Q: What does rev-vdW-DF2 give for the band of the N-C stretch of CH2 bonded to C and N (mixed with the N-C stretch of CH3 bonded to N; one mode per cell) at the reacting site after the step (O)2Hf(NEtMe)2* + H2O → (O)2Hf(NEtMe)(OH)* + HNEtMe (earlier: Hf(NEtMe)4 binds at O-H and loses NEtMe as HNEtMe, then the grafted group loses NEtMe as HNEtMe to another O-H) on a-SiO2 (4.1 OH/nm²) (slab model with a cell area of 1.5 nm²) (remark: such values missed their lab check in r2SCAN+rVV10; one small patch, and a learned potential made the glass; the product may have lower forms)?
A: The harmonic wavenumber is 1131 cm-1.

Q: What does PBEsol give for the band of the antisymmetric N-H stretch of weakly hydrogen-bonded NH2 bonded to Al (2 modes per cell) at the reacting site after the step N-H* + N-Hf(NH2)3* → (N)2Hf(NH2)2* + NH3 (earlier: HfCl4 binds at N-H and loses Cl as HCl, then NH3 replaces the grafted group's Cl with NH2, releasing HCl (three times)) on saturated AlN(10-10) with one Al–NH2 bond per topmost Al and one N–H bond per topmost N (slab model with a cell area of 0.9 nm²) (remark: not checked against measurements; the product may have lower forms)?
A: The infrared intensity (per cell, field normal to the surface) is 1.6 km/mol.